We ran harmonic transition-state theory on optB88-vdW//rev-vdW-DF2 on the reaction Ir(MeCp)(cod)* → Ir(cyclo[CCH2CH2CHCHCH2CH2CH])(MeCp)* + H* on Ir(211) precovered with 5.5 H per nm² (1.82 nm² cell, cod: 1,5-cyclooctadiene) (remark: the same calculation in rev-vdW-DF2 missed its lab check on clean surfaces' barriers; an adsorbate's ring lies on the surface, and has nearly left its metal; the barrier may be far too high, as the path may not begin at the reactant's lowest pose; may be too fast, as any rise to the separated fragments isn't counted) and found that its log10 k_fwd (s⁻¹) at 200 °C is 5.0, its log10 k_fwd (s⁻¹) at 300 °C is 6.3 and its log10 k_fwd (s⁻¹) at 400 °C is 7.2.
When the reaction Rh(MeCp)(chd)* → Rh(MeCp)* + chd* on Rh(100) (chd: 1,3-cyclohexadiene) is calculated with harmonic transition-state theory on RPBE//rev-vdW-DF2 (remark: an adsorbed state has a lower form, perhaps behind a barrier; the path may rise further; only an estimate, as no saddle converged; the reactant is unbound in this method, so this means little), the log10 k_fwd (s⁻¹) at 200 °C is 1.7, the log10 k_fwd (s⁻¹) at 300 °C is 3.6 and the log10 k_fwd (s⁻¹) at 400 °C is 4.9.